## ordered ZrW0.5Mo0.5S4 (Pm, monoclinic), +3% biaxial strain in the (001) plane
PBE+D3(BJ) results
a-axis length: 6.035 Å
lattice parameter b: 3.404 Å
c-axis length: 11.76 Å
ρ: 5.025 g/cm^3
mean nearest-neighbor separation: 2.461 Å
shortest bond length from Zr to its first coordination sphere: 2.542 Å